DFT results

formula & functional & remark & length of the newly formed W–Si bond in the first product [Å] & Mayer bond order of the first product's new tungsten–silicon bond & Hirshfeld charge of W in the first product [e] \\
\hline
the gas-phase silylation WCl5 + SiHCl3 → W(SiCl3)Cl4 + HCl & ωB97X-D3(BJ) & an atom bridges the metal and another atom in the product & 2.49 & 0.86 & 0.36 \\